TiZrSrBaO₆ (Pmm2); HSE06 (remark: doubtful: it includes the strain energy of another functional's geometry); energy relative to the composition-weighted average of Ba₂ZrTiO₆ and Sr₂ZrTiO₆ in their P4mm forms 4.015 meV/atom